Simulation summary

compound & space group & case & method & result & observed \\
\hline
Cr$_2$GaC MAX phase & P6$_3$/mmc & non-spin-polarized & r2SCAN & bulk modulus 205 GPa & Cr2GaC (MAX phase, P63/mmc): bulk modulus = 188 GPa \\
HfTi3As2 & I4mm & (112) surface & r2SCAN & surface energy 1.67 J/m² & - \\